Q: What does DFT (r2SCAN) give for CoPt4Cu (P4/mmm)?
A: The average volume per atom is 14.0 Å³/atom.

Q: What does DFT (r2SCAN) give for Sc4Pd2PtZn (R-3m)?
A: The average volume per atom is 18.0 Å³/atom.

Q: What does DFT (r2SCAN) give for tetragonal Mg4Pd15Sb (P4/mmm)?
A: The average volume per atom is 15.4 Å³/atom.

Task: estimate the r2SCAN+U result for tetragonal CdPaPuO6 (P42nm).
Answer: average volume per atom 14.9 Å³/atom

Q: What does DFT (r2SCAN) give for Ni6CuB2 (Immm)?
A: The average volume per atom is 9.4 Å³/atom.

Q: What does DFT (r2SCAN) give for orthorhombic La4Ag3Zn (Pmm2)?
A: The average volume per atom is 28.4 Å³/atom.

Q: What does DFT (r2SCAN) give for rhombohedral SrCa2Pd6Pt3 (R-3m)?
A: The average volume per atom is 18.6 Å³/atom.

Task: estimate the r2SCAN+rVV10 result for rhombohedral K8PuO6 (R-3).
Answer: average volume per atom 24.4 Å³/atom